## Al2In3NSb4 [C2, monoclinic]
r2SCAN results
ΔH_f: -0.3 eV/atom

## FePt4PdSb [P4/mmm]
LDA results
remark: doubtful: it includes the strain energy of another functional's geometry
ΔH_f: -0.2 eV/atom

## ReS6W2 [P-6m2, hexagonal]
PET-MAD-S 1.6 (machine-learned potential) results
remark: doubtful: it includes the strain energy of another functional's geometry
ΔH_f: -0.7 eV/atom

## MoO2 [C2/m, monoclinic]
r2SCAN results
ΔH_f: -2.0 eV/atom
experiment: MoO2 (P21/c): formation enthalpy = -588.9 kJ/mol, or -2.035 eV/atom (298 K)

## I6K2Sn [P4/mnc, tetragonal]
LDA results
remark: doubtful: it includes the strain energy of another functional's geometry
ΔH_f: -1.2 eV/atom

## AlSiTe3 [C2/m, monoclinic]
r2SCAN+D3(BJ) results
ΔH_f: -0.3 eV/atom

## Ca3Hf2S7 [I4/mmm]
r2SCAN results
ΔH_f: -1.9 eV/atom

## Sc3CrN4 [P2/c]
optPBE-vdW results
remark: doubtful: it includes the strain energy of another functional's geometry
ΔH_f: -1.7 eV/atom

## BaHfAs2O8 [C2/m]
HSE06 results
ΔH_f: -2.4 eV/atom

## Co4P3Sr [P4/mmm, tetragonal]
optB86b-vdW results
remark: doubtful: it includes the strain energy of another functional's geometry
ΔH_f: -0.8 eV/atom

## BaCu3InS4 [Ama2, orthorhombic]
AM05 results
remark: doubtful: it includes the strain energy of another functional's geometry
ΔH_f: -0.7 eV/atom

## GaNiRu2Zr4 [R-3m, rhombohedral]
r2SCAN results
ΔH_f: -0.5 eV/atom